DFT results

r2SCAN+rVV10 run on RbNaZn2Sb2 [No. 164] finished: average Bader volume of Rb = 30.1 Å³, average Bader volume of Na = 10.0 Å³, average Bader volume of Zn = 21.9 Å³, average Bader volume of Sb = 44.2 Å³
r2SCAN meta-GGA run on PtGe [C2/m] finished: average Bader volume of Pt = 19.9 Å³, average Bader volume of Ge = 14.1 Å³
r2SCAN+rVV10 run on FrCuZrSe3 [No. 63] finished: average Bader volume of Fr = 39.2 Å³, average Bader volume of Cu = 13.8 Å³, average Bader volume of Zr = 13.5 Å³, average Bader volume of Se = 31.9 Å³
r2SCAN meta-GGA run on PdGeTeO6 [No. 163] finished: average Bader volume of Pd = 14.7 Å³, average Bader volume of Ge = 6.1 Å³, average Bader volume of Te = 8.6 Å³, average Bader volume of O = 12.2 Å³
r2SCAN meta-GGA run on Ti3Pt2Ga3 [P-62m] finished: average Bader volume of Ti = 10.2 Å³, average Bader volume of Pt = 21.9 Å³, average Bader volume of Ga = 17.9 Å³
r2SCAN meta-GGA run on YMgInAl [No. 47] finished: average Bader volume of Y = 17.5 Å³, average Bader volume of Mg = 8.1 Å³, average Bader volume of In = 34.1 Å³, average Bader volume of Al = 29.7 Å³
r2SCAN+rVV10 run on LaBi2Cu2O4Te2 [No. 139] finished: average Bader volume of La = 17.5 Å³, average Bader volume of Bi = 21.0 Å³, average Bader volume of Cu = 14.1 Å³, average Bader volume of O = 13.8 Å³, average Bader volume of Te = 32.8 Å³
r2SCAN meta-GGA run on Ba2PtAuZn6 [No. 225] finished: average Bader volume of Ba = 29.2 Å³, average Bader volume of Pt = 26.5 Å³, average Bader volume of Au = 27.2 Å³, average Bader volume of Zn = 21.0 Å³
r2SCAN meta-GGA run on SrAgAs [No. 11] finished: average Bader volume of Sr = 19.0 Å³, average Bader volume of Ag = 22.6 Å³, average Bader volume of As = 30.0 Å³
r2SCAN+rVV10 run on Ba8P4OF2 [No. 139] finished: average Bader volume of Ba = 28.0 Å³, average Bader volume of P = 45.8 Å³, average Bader volume of O = 15.1 Å³, average Bader volume of F = 12.8 Å³
r2SCAN+rVV10 run on C18H24N6O6S2 [No. 2] finished: average Bader volume of C = 10.6 Å³, average Bader volume of H = 4.7 Å³, average Bader volume of O = 17.6 Å³, average Bader volume of N = 16.9 Å³, average Bader volume of S = 5.1 Å³
r2SCAN meta-GGA run on Ti3Zn [No. 223] finished: average Bader volume of Ti = 14.0 Å³, average Bader volume of Zn = 21.8 Å³
r2SCAN+U run on NaFe(TeO3)2 [Pbca] finished: average Bader volume of Na = 9.0 Å³, average Bader volume of Fe = 7.6 Å³, average Bader volume of Te = 17.3 Å³, average Bader volume of O = 14.6 Å³
r2SCAN+rVV10 run on C10H14CdN8O2 [No. 2] finished: average Bader volume of Cd = 14.3 Å³, average Bader volume of C = 7.9 Å³, average Bader volume of O = 16.8 Å³, average Bader volume of N = 16.9 Å³, average Bader volume of H = 6.2 Å³
r2SCAN meta-GGA run on Sc2Pt4Si3 [Cmce] finished: average Bader volume of Sc = 10.6 Å³, average Bader volume of Pt = 22.0 Å³, average Bader volume of Si = 10.8 Å³
r2SCAN meta-GGA run on GaCr2V2S8 [No. 44] finished: average Bader volume of Ga = 12.9 Å³, average Bader volume of Cr = 9.5 Å³, average Bader volume of V = 9.3 Å³, average Bader volume of S = 23.6 Å³
r2SCAN meta-GGA run on Mg2ZnAl [No. 47] finished: average Bader volume of Mg = 6.8 Å³, average Bader volume of Zn = 28.7 Å³, average Bader volume of Al = 30.5 Å³
r2SCAN meta-GGA run on ScMg4Pt5 [No. 123] finished: average Bader volume of Sc = 9.5 Å³, average Bader volume of Mg = 5.2 Å³, average Bader volume of Pt = 25.9 Å³
r2SCAN+rVV10 run on C4H6CoN14 [P-1] finished: average Bader volume of Co = 9.2 Å³, average Bader volume of C = 8.0 Å³, average Bader volume of N = 12.4 Å³, average Bader volume of H = 5.2 Å³
r2SCAN meta-GGA run on Sr2MgZn2Sn2(PO4)4 [No. 1] finished: average Bader volume of Sr = 18.4 Å³, average Bader volume of Mg = 5.4 Å³, average Bader volume of Zn = 14.7 Å³, average Bader volume of Sn = 24.8 Å³, average Bader volume of P = 2.8 Å³, average Bader volume of O = 16.7 Å³
r2SCAN meta-GGA run on BaNi2Sn2 [No. 12] finished: average Bader volume of Ba = 27.3 Å³, average Bader volume of Ni = 17.2 Å³, average Bader volume of Sn = 27.6 Å³
r2SCAN+U run on Ba5Co4MnO14 [No. 4] finished: average Bader volume of Ba = 22.1 Å³, average Bader volume of Co = 8.0 Å³, average Bader volume of Mn = 6.7 Å³, average Bader volume of O = 13.1 Å³
r2SCAN meta-GGA run on RaCa2Y6O12 [No. 174] finished: average Bader volume of Ra = 25.3 Å³, average Bader volume of Ca = 12.4 Å³, average Bader volume of Y = 12.4 Å³, average Bader volume of O = 15.3 Å³
r2SCAN meta-GGA run on Rh2ZnSn2 [No. 127] finished: average Bader volume of Rh = 18.2 Å³, average Bader volume of Zn = 14.6 Å³, average Bader volume of Sn = 18.0 Å³